transition-state theory on r²SCAN+rVV10 run on ZnF2 (110), ligand transfer F* + SiBr4 → Br* + SiFBr3, which hands Br to a top Zn atom (originally bonded to 5 F), surface area of 1.65 nm² per cell (remark: this method missed its lab check on barriers) finished: log10 r (r in s⁻¹ per free site) from the gas phase at 1 Torr, 150 °C = 2.4, log10 r (r in s⁻¹ per free site) from the gas phase at 1 Torr, 250 °C = 2.0, log10 r (r in s⁻¹ per free site) from the gas phase at 1 Torr, 350 °C = 1.8, common logarithm of the elementary-step rate constant in s⁻¹ at 150 °C, referenced to the adsorbed state = 4.0, common logarithm of the elementary-step rate constant in s⁻¹ at 250 °C, referenced to the adsorbed state = 5.6, common logarithm of the elementary-step rate constant in s⁻¹ at 350 °C, referenced to the adsorbed state = 6.7
PBEsol on r²SCAN geometries run on orthorhombic iridium monosilicide (IrSi) (#62), Zn in solid solution, chemical potentials bounded by the elemental phases or spontaneous vacancy formation, competing compounds not considered (remark: not checked against measurements) finished: activation energy for interstitial diffusion at equilibrium under Ir-rich conditions, referenced to the most stable site = 2.22 eV, activation energy for interstitial diffusion at equilibrium under Si-rich conditions, referenced to the most stable site = 2.90 eV
HSE06 run on bixbyite indium oxide (#206), complex of a substitutional Zn impurity at the In site and a substitutional N impurity at the O site (Zn_In–N_O), charge +1, spin 1/2, on the In site with 6 O at a mean 2.19 Å, about C1 symmetry, nucleus: In with 5 O at 2.09 to 2.19 Å, 3.44 Å from the atom with the most spin (remark: the isotropic part lacks core polarization) finished: ¹¹⁵In isotropic hyperfine constant = -9.49 MHz, ¹¹⁵In dipolar hyperfine coupling T (A∥ = A_iso + 2T) = 1.53 MHz
r²SCAN-D4//ωB97X-D3(BJ) run on reaction of WH3(O)Cl with H2 to form WH4(O) and HCl in the gas phase (remark: the same calculation in ωB97M-V missed its lab check on transition metals' reaction enthalpies) finished: ΔHr(T = 298 K) = 193.8 kJ/mol
r²SCAN on r²SCAN+rVV10 geometries run on hydroxylated monoclinic ZrO2(-111) surface (4.5 bridging OH/nm²), intact adsorbed HfCp2Cl2, surface concentration Γ = 0.75 nm⁻² (remark: partly dissociated, with a bond stretched by over 18%; at best metastable, as a reacted form is lower; a bond of the surface opens) finished: adsorbate-induced vacuum level shift relative to the adsorbate-free surface = 0.19 eV
HSE06 run on corundum (alumina), complex of a substitutional Si impurity at the Al site and a substitutional Si impurity at the Al site (Si_Al–Si_Al), charge +1, spin 1/2, about C1 symmetry, nucleus: O with 1 Si at 1.73 Å and 3 Al at 1.89 to 2.10 Å, 1.73 Å from the atom with the most spin (remark: this charge is never the stable one) finished: smallest-magnitude principal value of the ¹⁷O hyperfine tensor = -104 MHz, principal component of A(¹⁷O) with the second-largest magnitude = -105 MHz, largest-magnitude principal value of the ¹⁷O hyperfine tensor = -132 MHz, core correction A1c to the ¹⁷O Fermi-contact hyperfine coupling = 5.28 MHz
ωB97M-V/SMD//B3LYP-D4 run on sixth intermediate in the aqueous cleavage of the Si-N bond of Si(NH2)2-NH in the ring Si(NH2)2NH(SiH2NH) (a cluster model of silicon nitride) by water (helped by H3PO4), 3 further explicit waters, etchant at 1 mol/L, associative path; at this point: adduct finished: Wiberg bond order between the central Si and the leaving N = 0.33, IAO net charge q(Si) of the central atom = 1.75 e, partial charge on the leaving nitrogen from intrinsic atomic orbital analysis = -0.96 e, Wiberg bond order (WBO) of the new silicon–oxygen bond = 0.71
optB88-vdW//rev-vdW-DF2 run on SiH3 adsorbed at 2.4 (CH3)3CN nm⁻² precoverage on the Si-terminated tetragonal MoSi2(112) surface, in-plane cell area 1.65 nm² (remark: the same calculation in rev-vdW-DF2 missed its lab check on clean surfaces) finished: formation energy w.r.t. SiH4(g) + H2(g) = -0.49 eV
PBEsol on HSE06 geometries run on bilayer of a-HfO2 on top of a-In3GaZn2O8, O vacancy with added 2 H (charge +4; 2.1 Å into the amorphous In3GaZn2O8 from the interface; nearest its centre are H at 1.5 Å, H at 1.6 Å and O at 1.9 Å) in a stack (remark: atoms' shifts narrowly missed their lab check; one small model of the interface; includes a wider rearrangement of the stack; the passivant doesn't stay bonded at the defect) finished: defect-induced O 1s core-level binding-energy shift without final-state effects, for an individual atom 1.9 Å from the defect centre = 2.26 eV, defect-induced O 1s core-level binding-energy shift without final-state effects, for an individual atom 2.0 Å from the defect centre = 1.88 eV, defect-induced O 1s core-level binding-energy shift without final-state effects, for an individual atom 2.2 Å from the defect centre = 0.75 eV, defect-induced In 3d core-level binding-energy shift without final-state effects, for an individual atom 2.2 Å from the defect centre = 1.19 eV, defect-induced In 3d core-level binding-energy shift without final-state effects, for an individual atom 2.4 Å from the defect centre = 1.25 eV, defect-induced O 1s core-level binding-energy shift without final-state effects, for an individual atom 2.5 Å from the defect centre = 1.03 eV
r2SCAN run on hexagonal tantalum disilicide (TaSi2) (#180), suspended (10-10)-oriented film, 0.78 nm in thickness,, 11 atomic planes thick, silicon outermost on each side, initially 0.66 Å from the silicon plane beneath, conduction along [0001] at 300 K (remark: not checked against measurements) finished: ballistic conductance normalised to width = 3.20 G₀/nm, ballistic electrical conductance divided by cross-section area = 0.317 ×10¹⁵ S/m², ballistic conductance per unit area normalised by its bulk value = 0.949, electrical conductivity normalized to the bulk value for the same constant relaxation time = 0.483
r2SCAN run on amorphous oxide with a metal composition of In:Ga:Zn = 2:3:1, O atom (bonded to 2 In and 1 Ga; 3.03 Å from the defect) at interstitial H (charge +1; as a hydroxyl; nearest metals Ga at 2.5 Å, In at 2.6 Å, In at 2.6 Å, In at 2.8 Å and Zn at 3.2 Å) (remark: not checked against measurements; a learned potential made the glass; includes a lasting rearrangement of the glass; without the cell's charged background, about 0.2 eV higher per unit of positive charge; with the core hole its sign may differ) finished: initial-state ΔBE(O 1s) vs. the O mean in the defect-free film = -0.23 eV, defect-induced initial-state shift in the O 1s binding energy of the same atom = 0.02 eV
r²SCAN-D4 on a saddle from the learned potential OrbMol-v2 run on reaction of PtF6 with CH3SH to form Pt(CH3S)F5 and HF in the gas phase (remark: not checked against measurements; DFT didn't confirm this saddle; strong spin-orbit coupling is left out) finished: electronic energy of the transition state for step 1 of 2 with respect to the separated reactants, triplet pathway = -142.6 kJ/mol
rev-vdW-DF2 run on SiHI3(ads) → SiI3(ads) + H(ads) on CoSi2(110) with mixed Co/Si termination (remark: this method missed its lab check; it probably has a faster way to split; the saddle is mainly another motion than the bond's breaking) finished: activation barrier relative to the adsorbed reactant = 0.29 eV, ETS relative to the gas-phase reactant = -0.81 eV
r²SCAN+rVV10 on rev-vdW-DF2 geometries run on bare Pt(111), ordered monolayer of the alkyne C6H10 (R-C≡CH → RCC* + ½ H2, R = butyl), 3.75 molecules per nm², 1 per cell (remark: not checked against measurements) finished: energy change per molecule on reaction of the gas with the uncoated surface (negative if energy is released) = -1.79 eV, work function of the bare surface = 5.85 eV
PBEsol on HSE06 geometries run on wurtzite AlN (P63mc), Ca on Al's site next to interstitial H, charge -1, spin 1/2, about Cs symmetry, nucleus: N with 4 Al at 1.88 to 1.92 Å, 2.16 Å from the atom with the most spin (remark: this charge is never the stable one) finished: isotropic part of the nitrogen-14 hyperfine tensor = 8.55 MHz, axial part b of the ¹⁴N hyperfine interaction (A∥ = a_iso + 2b) = 2.58 MHz, e²Qq/h (¹⁴N) = -0.14 MHz, Voronoi spin population of the atom = 0.048 electrons
r²SCAN + transition-state theory with a kT/h prefactor run on O-vacancy defect near the Hf0.5Zr0.5O2(100) (orthorhombic)/Al2O3 (amorphous) interface, 0.0 Å into the amorphous Al2O3 from interface 1, total charge +2, reaction: H in the O vacancy + H on a nearby anion → the vacancy + H2 (remark: one path at one site in one model; not checked against measurements) finished: log10(k_forward [s⁻¹]), ZPE included, at 125 °C = 1.7, log10(k_forward [s⁻¹]), ZPE included, at 400 °C = 6.5